Simulation summary

Crystal	Space group	Case	Method	Minimum direct gap from r²SCAN-based G₀W₀ [eV]	E_g,dir − E_g (G0W0 on r2SCAN) [eV]
ordered GaBr1.5Cl0.5	No. 8	start: r²SCAN	G0W0@r²SCAN	4.96	0.19